Simulation summary

crystal; symmetry; method; remark; result
SrCaMg2Zn2Ge4; C222; PBEsol; doubtful; density of states within about 0.2 eV of the Fermi level 0.352 states/eV per atom
NaGaS2; I-42d; PET-OMat-S (machine-learned potential); -; bulk modulus 35 GPa